Simulation summary

When the (100) face of Ti4Nb4Zn (space group I4/mmm) (d_slab = 4.7 Å) is calculated with BEEF-vdW, the DOS near E_F (about ±0.2 eV) is 1.360 states/eV per atom.
When Co7Ga3 (space group C2/m) is calculated with HSE06, the DOS near E_F (about ±0.2 eV) is 0.223 states/eV per atom, the spin polarization near the Fermi level is 0.94 % and the maximum site-projected spin moment is 2.249 μB.
When the (010) face of Nb3WMo2 (space group Cm) (d_slab = 6.4 Å) is calculated with r2SCAN, the DOS near E_F (about ±0.2 eV) is 1.044 states/eV per atom.
When a (11-20) surface slab of Ni2AgIn2 (about 9 Å thick, with cobalt in place of the outermost silver) is calculated with r2SCAN, the DOS near E_F (about ±0.2 eV) is 0.586 states/eV per atom, the spin polarization near the Fermi level is -7.98 % and the maximum site-projected spin moment is 1.939 μB.